First-principles data

crystal	space group	theory	result
Sc6C2O	Pnnm	r2SCAN	C magnetic moment -0.08 μB
Mn2Co	Cmcm	r2SCAN	ρλ product along the least favorable axis 130 ×10⁻¹⁶ Ω m²
K3Cu3Ta2Se8	C2/c	r2SCAN+rVV10	theoretical smallest direct band-gap energy Eg,dir 2.13 eV; theoretical band gap in the presence of spin-orbit coupling 2.01 eV
Pd2AsSe3	C2/m	r2SCAN	Im ε_inter at ħω = 3 eV 12; Im ε_inter at ħω = 5 eV 3.7
Hf3Fe8Ga	R3m	r2SCAN	electric field gradient (EFG) Vzz at gallium nuclei -0.41 ×10²¹ V/m²; gallium electric field gradient (EFG) asymmetry parameter 0.00; magnitude of e²qQ/h at the Ga site 1.70 MHz; highest-frequency Ga NQR line 0.850 MHz
Mg2ZnBi2	P3m1	HSE06	theoretical band gap in the presence of spin-orbit coupling 0.00 eV
Ti4C3	C2/m	r2SCAN	Im ε_inter at ħω = 0.5 eV 42; Im ε_inter at ħω = 0.75 eV 28; Im ε_inter at ħω = 1 eV 28; Im ε_inter at ħω = 1.25 eV 22; Im ε_inter at ħω = 1.5 eV 18; Im ε_inter at ħω = 2 eV 15
UNiRuPt	Pmmm	r2SCAN	electric field gradient (EFG) Vzz at nickel nuclei -4.09 ×10²¹ V/m²; nickel electric field gradient (EFG) asymmetry parameter 0.66; magnitude of e²qQ/h at the Ni site 16.0 MHz; highest-frequency Ni NQR line 8.58 MHz; electric field gradient (EFG) Vzz at ruthenium nuclei -11.2 ×10²¹ V/m²; ruthenium electric field gradient (EFG) asymmetry parameter 0.34
LuCuO2	P63/mmc	r2SCAN shifted to the HSE06 gap	ordinary-ray index of refraction at a wavelength of 589 nm 2.22; refractive index n in the crystallographic c direction at λ = 589 nm 2.03
La2Si3O9	C2/m	r2SCAN	hole effective mass along b 2.2 m0; a-axis hole mass mh,a 4.6 m0
CaAlF5	Immm	HSE06	theoretical smallest direct band-gap energy Eg,dir 9.52 eV; theoretical band gap in the presence of spin-orbit coupling 9.46 eV
Y8P4S3	C2/m	r2SCAN	Y–P nearest-neighbor distance 2.74 Å; Y–S nearest-neighbor distance 2.79 Å